Simulation summary

hexagonal Mn3Fe3Sn2 [P-6m2, hexagonal] by GGA-PBE -> magnetic moment per atom 1.39 Bohr magnetons per atom
orthorhombic MnCoPt3Ni3 [Pmm2, orthorhombic], superlattice period 1 + 1 by revPBE -> magnetic moment per atom 1.09 Bohr magnetons per atom
rock-salt CrN [Fm-3m] by r²SCAN (remark: not the ground state) -> magnetic moment per atom 1.47 Bohr magnetons per atom
rhombohedral IrNi3 [R-3m, rhombohedral] by LDA -> magnetic moment per atom 0.53 Bohr magnetons per atom
tetragonal CuNiMnIn [P4/nmm, tetragonal], superlattice period 1 + 1 by PW91 -> magnetic moment per atom 0.96 Bohr magnetons per atom
tetragonal DyLuPt2Bi2 [P-4m2, tetragonal], superlattice period 1 + 1 by r²SCAN -> magnetic moment per atom 0.80 Bohr magnetons per atom
orthorhombic FeMnPdNi [Pmmm, orthorhombic] by LDA -> magnetic moment per atom 1.60 Bohr magnetons per atom
VS2, isolated sheet, parallel-stacked bilayer, S on top of V by LDA -> magnetic moment per atom 0.00 Bohr magnetons per atom
hexagonal MoVS4 [P-6m2, hexagonal] by r²SCAN -> magnetic moment per atom 0.16 Bohr magnetons per atom
tetragonal MnCoPtNi [P4mm, tetragonal] by GGA-PBE -> magnetic moment per atom 1.56 Bohr magnetons per atom
Ti4CoNiCu2 [P4mm], 1 + 1 superlattice by GGA-PBEsol -> magnetic moment per atom 0.12 Bohr magnetons per atom
orthorhombic Ti2Cr2CN3 [Cmmm, orthorhombic], superlattice period 1 + 1 by LDA -> magnetic moment per atom 0.30 Bohr magnetons per atom
trigonal GdLaO3 [P3m1, trigonal] by GGA-PBEsol -> magnetic moment per atom 1.40 Bohr magnetons per atom
tetragonal TiCrN2 [P4/mmm, tetragonal], superlattice period 1 + 1 by vdW-DF-C09 -> magnetic moment per atom 0.59 Bohr magnetons per atom
α-Fe by r²SCAN -> magnetic moment per atom 2.65 Bohr magnetons per atom; vs expt.: saturation moment per atom 2.22 μB (from saturation magnetisation)
hexagonal Co3Si2 [P-6m2, hexagonal] by GGA-PBEsol -> magnetic moment per atom 0.24 Bohr magnetons per atom
MnBi2Te4, isolated sheet by vdW-DF-cx -> magnetic moment per atom 0.71 Bohr magnetons per atom
tetragonal CoRh [P4/mmm, tetragonal], superlattice period 1 + 1 by r²SCAN -> magnetic moment per atom 1.50 Bohr magnetons per atom
orthorhombic HfCoNi [Imma, orthorhombic], superlattice period 1 + 1 by LDA (VWN) -> magnetic moment per atom 0.02 Bohr magnetons per atom
trigonal CoPtNi2Cu2 [P3m1, trigonal], superlattice period 1 + 1 by GGA-PBEsol -> magnetic moment per atom 0.46 Bohr magnetons per atom
tetragonal MnFePtNi [P4mm, tetragonal] by GGA-PBEsol -> magnetic moment per atom 1.81 Bohr magnetons per atom
tetragonal Fe2Pt4CuNi [P4/mmm, tetragonal], superlattice period 1 + 1 by GGA-PBE (remark: not the ground state) -> magnetic moment per atom 1.09 Bohr magnetons per atom
tetragonal Mn2FePdNi4 [P-4m2, tetragonal], superlattice period 1 + 1 by GGA-PBEsol -> magnetic moment per atom 1.48 Bohr magnetons per atom
orthorhombic Pd2Fe2CoPtNi2 [Pmmm, orthorhombic], superlattice period 1 + 1 by GGA-PBEsol -> magnetic moment per atom 1.31 Bohr magnetons per atom